With r2SCAN+rVV10, we obtain for a 4-atom Ni cluster on the bare NiAl(110) surface (unreacted adsorbed state) (remark: this method missed its lab check; a larger cell may hold a lower, longer shape) an energy of the heaped or upright form less the flat-lying form of 0.65 eV.